formula, case, method, remark, magnetic moment on Be [Bohr magnetons], NN distance around Be [Å]
Be_Ta in a-Ta₄N, mean over sites, DFT-r2SCAN, a learned potential made the glass, 0, 1.82